First-principles data

Q: What does r2SCAN+rVV10 give for EtSH adsorbed on fluorinated β-Ga2O3(010), with 2.9 terminal F and 8.7 bridging F per nm² (intact molecule, surface coverage 0.73 nm^-2) (remark: the surface is metastable, as it has a lower form; a bond of the surface opens)?
A: The net Bader charge on the adsorbate is 0.32 e and the vacuum level shift on adsorption is -0.71 eV.

Q: What does rev-vdW-DF2 give for O substituting for Te beside an empty Te site in the other Te sublayer of an unsupported 2H-MoTe2 monolayer (remark: such values missed their lab check)?
A: The transition level above valence band (+2/+1) is -0.51 eV, the transition level below conduction band (+2/+1) is 1.62 eV, the transition level relative to the vacuum level (+2/+1) is -5.59 eV, the transition level above valence band (+1/0) is -0.19 eV, the transition level below conduction band (+1/0) is 1.30 eV and the transition level relative to the vacuum level (+1/0) is -5.27 eV.

Task: estimate the r2SCAN result for a Mg–W defect pair (Mg_Zn–W_In) in Ga1 In1 O4 Zn1 in P2/m (ordered Ga/Zn rows, defect charge +3, site: In, nearest neighbors: 6 × O at 2.15–2.21 Å).
Answer: Bader charge of O (one atom 3.1 Å from the defect's centre) -1.37 e, Bader charge of In (one atom 3.2 Å from the defect's centre) 1.94 e, Bader charge of Zn (one atom 3.7 Å from the defect's centre) 1.33 e, Bader charge of O (one atom 3.7 Å from the defect's centre) -1.25 e, Bader charge of O (one atom 3.8 Å from the defect's centre) -1.34 e and Bader charge of Zn (one atom 4.2 Å from the defect's centre) 1.33 e

Q: What does LDA give for polar orthorhombic (Pca21) ZrO2 ((001) film at -2% biaxial strain, uniform polarization reversal through the tetragonal structure) (remark: not checked against measurements)?
A: The switching barrier is 38.8 meV per formula unit and the spontaneous polarization (half the charge switched along c) is 62.0 μC/cm².

Task: estimate the rev-vdW-DF2//r2SCAN+rVV10 result for the reaction RuCpEt(CO)2 → Ru(C5H5)Et(CO)* + CO (RuCpEt(CO)2 = dicarbonyl(cyclopentadienyl)(ethyl)ruthenium) at a full inhibitor layer of (dimethylamino)trimethylsilane (bound by SiMe3(NMe2) + H* → SiC3H9* + C2H7N; 0.7 per nm²) on methylated amorphous SiO2 as a model for SiOCH, with 2.8 Si–CH3 nm⁻² and 1.4 OH nm⁻² (1.45 nm² supercell) (remark: not checked against measurements; an unconfirmed saddle; one patch of a glass that a learned potential made; the slab may have a lower form).
Answer: transition-state energy (relative to the separated reactants) 1.84 eV, activation barrier (from the adsorbed state) 2.40 eV and shift of the transition-state energy by the inhibitor (inhibited less uninhibited surface, each at its best site) 0.45 eV

Task: estimate the LC-ωPBE-D3(BJ)/SMD//B3LYP-D4 with no outer waters result for the aqueous conversion of [Co(C3H2O4)(OH)(H2O)3]⁻ (octahedral, quartet, ligand bound by 2 carboxyl O) to [Co(C3H2O4)(OH)(H2O)2]⁻ (trigonal bipyramidal, quartet, ligand bound by 2 carboxyl O) (balanced by liquid water; ligand, in any protonation state: malonate) (remark: not checked against measurements).
Answer: standard Gibbs energy change at 25 °C -17.5 kJ/mol

Task: estimate the HSE06 ΔSCF on r2SCAN geometries result for the metal atom (of those within 4 Å) whose 1s level changes most at an O vacancy (charge +2) in amorphous 10:1:1 indium-gallium-zinc oxide (remark: not checked against measurements; a learned potential made the glass; without the cell's charged background, about 0.2 eV higher per unit of positive charge; some sites aren't minima in HSE06; some sites include a lasting rearrangement of the glass).
Answer: core-level In 3d binding-energy shift (relative to its element's mean in the defect-free film, mean over 16 sites where that is In) 0.44 eV, core-level In 3d binding-energy shift (relative to its element's mean in the defect-free film, lowest of 16 sites where that is In) -0.06 eV and core-level In 3d binding-energy shift (relative to its element's mean in the defect-free film, highest of 16 sites where that is In) 0.98 eV

Task: estimate the r2SCAN+rVV10 result for Hf0.75Zr0.25O2 in the polar orthorhombic phase (space group Pca2_1, No. 29) with uncompensated V_O on 3.12% of O sites (σ = 0, Hf24Zr8O62 SQS (one configuration), homogeneous P reversal through Pbcm, O anions traversing the metal planes) (remark: this method missed its lab check; real films switch at far lower fields).
Answer: intrinsic coercive field from the path's steepest slope (forward) 15.2 MV/cm and intrinsic coercive field from the path's steepest slope (backward) 15.1 MV/cm

Q: What does r2SCAN ΔSCF give for a Ga atom (neighbours O at 1.89, 1.90, 1.93 and 1.96 Å; H at 1.74 Å; nearest metal Zn at 2.78 Å; 1.74 Å from the defect) at interstitial H (charge -1; as H on metal; nearest metals Ga at 1.7 Å, Ga at 1.8 Å, In at 2.7 Å, Zn at 3.0 Å and Ga at 3.3 Å) in amorphous 2:1:2 indium-gallium-zinc oxide (remark: not checked against measurements; a learned potential made the glass; usually not the lowest form at this charge; without the cell's charged background, about 0.2 eV higher per unit of positive charge)?
A: The core-level Ga 2p binding-energy shift (relative to its element's mean in the defect-free film) is -0.08 eV.

Q: What does r2SCAN give for an O atom (bonded to 3 In; 3.75 Å from the defect) at interstitial H (charge +1; as a hydroxyl; nearest metals In at 2.9 Å, In at 2.9 Å, In at 2.9 Å, In at 3.1 Å and In at 3.1 Å) in amorphous In2O3 (remark: not checked against measurements; a learned potential made the glass; without the cell's charged background, about 0.2 eV higher per unit of positive charge; with the core hole its sign may differ)?
A: The initial-state O 1s binding-energy shift (relative to its element's mean in the defect-free film) is -0.20 eV and the initial-state O 1s binding-energy shift (relative to the same atom without the defect) is -0.01 eV.

Task: estimate the optB88-vdW//r2SCAN+rVV10 result for the reaction C4H4N* + H2O → pyrrole + OH* at a full inhibitor layer of pyrrole (bound by pyrrole + OH* → C4H4N* + H2O; 3.3 per nm²) on a-HfO2 with an OH site density of 6.7 sites/nm² (1.19 nm² supercell) (remark: r2SCAN+rVV10 missed its lab check on layers' densities and losses; one patch of a glass that a learned potential made).
Answer: reaction energy (from the separated reactants to the adsorbed products) -1.20 eV, reaction energy (from the separated reactants to the separated products) -0.23 eV and desorption energy of the gaseous product 0.97 eV

Task: estimate the harmonic transition-state theory on RPBE//rev-vdW-DF2 result for the reaction SiHN(CH3)2* → SiN(CH3)2* + H* on Si-terminated hexagonal MoSi2(10-11).
Answer: log10 of the forward rate constant in s⁻¹ (200 °C) 5.2, log10 of the forward rate constant in s⁻¹ (300 °C) 6.7, log10 of the forward rate constant in s⁻¹ (400 °C) 7.7 and log10 of the backward rate constant in s⁻¹ (300 °C, per site at unit coverages) 0.5